## As2 Ca1 Pd2 Sc1 [P6₃/mmc]
r²SCAN results
L* (CIELAB colour): 68
CIELAB a* (+ red, − green): 0.00
CIELAB b* (+ yellow, − blue): -3
CIELAB chroma: 3

## Bi1 O4 Te1 [C2/c]
r²SCAN results
L* (CIELAB colour): 46
CIELAB a* (+ red, − green): -4
CIELAB b* (+ yellow, − blue): -4
CIELAB chroma: 6

## PtTe2I [C2/m]
r2SCAN+rVV10 results
L* (CIELAB colour): 80
CIELAB a* (+ red, − green): -4
CIELAB b* (+ yellow, − blue): -4
CIELAB chroma: 6

## LaAgSi2 [P21/m]
r²SCAN results
L* (CIELAB colour): 77
CIELAB a* (+ red, − green): 2
CIELAB b* (+ yellow, − blue): 3
CIELAB chroma: 4